Computed values

Task: estimate the CCSD(T)//ωB97X-D3(BJ) result for the gas-phase ion-pair formation e⁻ + PMe2(OSiMe3) → PMe2⁺ + OSiMe3⁻ + e⁻ (remark: not checked against measurements).
Answer: thermochemical onset at 0 K 9.26 eV

Task: estimate the CCSD(T)//ωB97X-D3(BJ) result for the gas-phase dissociative ionization e⁻ + AlMe2(acac) → AlMe(acac)⁺ + CH3 + 2 e⁻ (acac: acetylacetonato) (remark: not checked against measurements).
Answer: thermochemical onset at 0 K 8.67 eV

Task: estimate the PBE0-D3(BJ)//ωB97X-D3(BJ) result for the gas-phase dissociative ionization e⁻ + Ni(OH)(dmap) → Ni(dmap)⁺ + OH + 2 e⁻ (dmap: 1-dimethylamino-2-propoxo) (remark: not checked against measurements).
Answer: thermochemical onset at 0 K 10.41 eV

Task: estimate the ωB97M-V//ωB97X-D3(BJ) result for the gas-phase dissociative ionization e⁻ + AlMe2(NC4H8) → AlMe(NC4H8) + CH3⁺ + 2 e⁻ (ligand: pyrrolidino) (remark: not checked against measurements).
Answer: thermochemical onset at 0 K 13.44 eV

Q: What does CCSD(T)//ωB97X-D3(BJ) give for the gas-phase ion-pair formation e⁻ + ZrCl3(OEt) → ZrCl2(OEt)⁺ + Cl⁻ + e⁻ (remark: not checked against measurements)?
A: The thermochemical onset at 0 K is 8.55 eV.

Task: estimate the r2SCAN-D4//ωB97X-D3(BJ) result for the gas-phase ion-pair formation e⁻ + Fe(CO)4(NMe3) → Fe(CO)4⁻ + NMe3⁺ + e⁻ (remark: not checked against measurements; the double hybrid and the other functionals disagree).
Answer: thermochemical onset at 0 K 6.16 eV

Task: estimate the B2GP-PLYP-D3(BJ)//ωB97X-D3(BJ) result for the gas-phase dissociative ionization e⁻ + Hf(NH2)(NMe2)3 → Hf(NH2)(NMe2)2 + NMe2⁺ (rearranged) + 2 e⁻ (remark: not checked against measurements).
Answer: thermochemical onset at 0 K 9.89 eV

Q: What does ωB97M-V//ωB97X-D3(BJ) give for the gas-phase dissociative electron attachment e⁻ + MoO2H(iPr-amd) → Mo(O)H(iPr-amd) + O⁻ (iPr-amd: N,N'-diisopropylacetamidinato) (remark: not checked against measurements; a ground state's spin is unsure)?
A: The thermochemical onset at 0 K is 4.63 eV.

Q: What does r2SCAN-D4//ωB97X-D3(BJ) give for the gas-phase dissociative ionization e⁻ + MgCp(CF3) → Mg(CF3)⁺ + Cp + 2 e⁻ (remark: not checked against measurements)?
A: The thermochemical onset at 0 K is 11.04 eV.

Q: What does ωB97M-V//ωB97X-D3(BJ) give for the gas-phase dissociative ionization e⁻ + ScEt2(NH2) → ScEt(NH2)⁺ (rearranged) + C2H5 + 2 e⁻ (remark: not checked against measurements)?
A: The thermochemical onset at 0 K is 8.33 eV.

Task: estimate the PBE0-D3(BJ)//ωB97X-D3(BJ) result for the gas-phase dissociative ionization e⁻ + Ti(GeH3)(NMe2)3 → Ti(GeH3)(NMe2)2 + NMe2⁺ (rearranged) + 2 e⁻ (remark: not checked against measurements).
Answer: thermochemical onset at 0 K 9.34 eV

Task: estimate the PBE0-D3(BJ)//ωB97X-D3(BJ) result for the gas-phase ion-pair formation e⁻ + CrO2Et2 → Cr(O)Et2⁺ (rearranged) + O⁻ + e⁻ (remark: not checked against measurements; the double hybrid and the other functionals disagree).
Answer: thermochemical onset at 0 K 10.75 eV